Calculated properties

Within SOGGA, AuF₂ in Cmce is found to have an electronic density of states near the Fermi level (within about 0.2 eV) of 0.480 states/eV per atom.
Within BEEF-vdW, a 2D sheet of Ag₂RhCl₆ in R3̄ (2 monolayers) is found to have an electronic density of states near the Fermi level (within about 0.2 eV) of 1.254 states/eV per atom.
The (010) surface plane of Ag₂In₅Sn in Cm (6.4 Å thin film) was studied in DFT-r2SCAN (remark: doubtful), where its electronic density of states near the Fermi level (within about 0.2 eV) equals 0.315 states/eV per atom.
The (100) surface of BaCa in P4/nmm (14.0 Å film) was studied in DFT-HSE06, where its electronic density of states near the Fermi level (within about 0.2 eV) equals 0.947 states/eV per atom.